{"compound": "L12 Fe3Pt", "system": "Au-on-Pt substitution, site fraction 1/8", "method": "DFT-r2SCAN", "lattice parameter a [Å]": 3.748, "average distance from the dopant site to its 12 nearest neighbors [Å]": 2.664, "change in cell volume per atom [%]": 0.317}
{"compound": "Sr3AsClBr2", "space_group": "P4/mmm", "method": "DFT-r2SCAN", "lattice parameter a [Å]": 6.167, "c lattice constant [Å]": 6.274}
{"compound": "Ge8S3Se4Te", "space_group": "Cm", "system": "Li substituting for Ge (site 5 of 8), 1 in 24", "method": "DFT-PBEsol", "lattice parameter a [Å]": 6.723, "b-axis lattice constant [Å]": 3.874, "c lattice constant [Å]": 26.06, "average distance from the dopant site to its 3 nearest neighbors [Å]": 2.580, "change in cell volume per atom [%]": -1.189}
{"compound": "A15 Mo3Pt", "system": "W-on-Mo substitution, site fraction 1/24", "method": "DFT-r2SCAN", "lattice parameter a [Å]": 4.986, "average distance from the dopant site to its 14 nearest neighbors [Å]": 2.899, "change in cell volume per atom [%]": 0.058}
{"compound": "Zn4SSeTe2", "space_group": "R3m, #160", "system": "I-on-Se substitution (site 2 of 2), site fraction 1/6", "method": "DFT-r2SCAN", "lattice parameter a [Å]": 4.166, "c lattice constant [Å]": 81.05, "average distance from the dopant site to its 4 nearest neighbors [Å]": 2.849, "change in cell volume per atom [%]": 2.509}
{"compound": "Ti3Ga intermetallic", "space_group": "Pm-3n, #223", "system": "Al-on-Ga substitution, site fraction 1/8", "method": "DFT-r2SCAN", "lattice parameter a [Å]": 5.062, "average distance from the dopant site to its 12 nearest neighbors [Å]": 2.838, "change in cell volume per atom [%]": 0.385}
{"compound": "LiTaO3 (lithium tantalum oxide)", "space_group": "Cmcm, #63", "system": "Br-on-O substitution (next to 2 Li and 1 Ta), site fraction 1/18", "method": "DFT-PBEsol", "lattice parameter a [Å]": 6.460, "b-axis lattice constant [Å]": 8.010, "c lattice constant [Å]": 5.637, "average distance from the dopant site to its 3 nearest neighbors [Å]": 2.714, "change in cell volume per atom [%]": 4.333}
{"compound": "Ba2SrCa intermetallic", "space_group": "P4mm, #99", "system": "Mg-on-Ba substitution (next to 8 Ba, 4 Ca and 2 Sr), site fraction 1/16", "method": "DFT-r2SCAN", "lattice parameter a [Å]": 4.909, "c lattice constant [Å]": 9.226, "average distance from the dopant site to its 14 nearest neighbors [Å]": 4.341, "change in cell volume per atom [%]": -2.866}
{"compound": "HfTe2Cl2", "space_group": "C2/m, #12", "method": "DFT-PBEsol", "lattice parameter a [Å]": 6.527, "b-axis lattice constant [Å]": 12.71, "c lattice constant [Å]": 7.179, "D_calc [g cm⁻³]": 6.311, "mean nearest-neighbour distance [Å]": 2.620, "conventional unit cell angle β [deg]": 116.9}
{"compound": "Mg3Y3Ag2Zn intermetallic", "space_group": "P31m, #157", "method": "DFT-r2SCAN", "lattice parameter a [Å]": 7.584, "c lattice constant [Å]": 4.188}
{"compound": "Zr4NbZn3 intermetallic", "space_group": "P4/mmm, #123", "system": "vanadium-on-Nb substitution, site fraction 1/4", "method": "DFT-r2SCAN", "lattice parameter a [Å]": 3.369, "c lattice constant [Å]": 13.32, "average distance from the dopant site to its 14 nearest neighbors [Å]": 3.113, "change in cell volume per atom [%]": -0.225}
{"compound": "Cu2Sb-type MnAlGe", "space_group": "P4/nmm", "system": "Si substituting for Mn, 25% Si", "method": "DFT-PBEsol", "lattice parameter a [Å]": 3.904, "c lattice constant [Å]": 5.756, "average distance from the dopant site to its 12 nearest neighbors [Å]": 2.640, "change in cell volume per atom [%]": 1.667}
{"compound": "Th2Pd2In intermetallic", "space_group": "P4/mbm, #127", "system": "Ga-on-In substitution, site fraction 1/6", "method": "DFT-r2SCAN", "lattice parameter a [Å]": 7.863, "c lattice constant [Å]": 3.861, "average distance from the dopant site to its 14 nearest neighbors [Å]": 3.401, "change in cell volume per atom [%]": -0.723}
{"compound": "Mg3Ga13 intermetallic", "space_group": "Amm2, #38", "system": "Zn-on-Ga substitution (site 3 of 7), site fraction 1/26", "method": "DFT-r2SCAN", "lattice parameter a [Å]": 8.260, "b-axis lattice constant [Å]": 8.240, "c lattice constant [Å]": 8.390, "average distance from the dopant site to its 12 nearest neighbors [Å]": 2.906, "change in cell volume per atom [%]": -0.691}
{"compound": "Si5C", "space_group": "Cmc21, #36", "system": "N-on-C substitution, site fraction 1/6", "method": "DFT-r2SCAN", "lattice parameter a [Å]": 3.605, "b-axis lattice constant [Å]": 9.704, "c lattice constant [Å]": 12.23, "average distance from the dopant site to its 4 nearest neighbors [Å]": 2.106, "change in cell volume per atom [%]": 0.050}
{"compound": "Sn2SSe2Te", "space_group": "Imm2", "system": "In substituting for Sn (next to 1 S, 3 Se and 2 Te), 1 in 12", "method": "DFT-r2SCAN", "lattice parameter a [Å]": 7.533, "b-axis lattice constant [Å]": 8.120, "c lattice constant [Å]": 11.03, "average distance from the dopant site to its 6 nearest neighbors [Å]": 2.819, "change in cell volume per atom [%]": -0.189}